When ZrRu4Zn2Ge (P4/mmm) is calculated with r2SCAN meta-GGA, the quadrupole coupling size (Ru) is 20.3 MHz, the highest NQR line (Ru) is 6.01 MHz, the field gradient Vzz (Ge) is 1.78 ×10²¹ V/m², the field gradient's asymmetry (Ge) is 0.00, the quadrupole coupling size (Ge) is 8.45 MHz and the highest NQR line (Ge) is 1.41 MHz.
When CsKGeSe2S (C2/m) is calculated with r2SCAN+rVV10, the quadrupole coupling size (K) is 1.23 MHz, the highest NQR line (K) is 0.650 MHz, the field gradient Vzz (Ge) is -8.92 ×10²¹ V/m², the field gradient's asymmetry (Ge) is 0.79, the quadrupole coupling size (Ge) is 42.3 MHz and the highest NQR line (Ge) is 6.68 MHz.